DFT results

crystal  system  functional  work function with the adsorbate [eV]
clean (110) surface of molybdenum  intact adsorbed Zr(NEtMe)4, surface coverage 0.65 nm⁻²  r²SCAN on r²SCAN+rVV10 geometries  3.15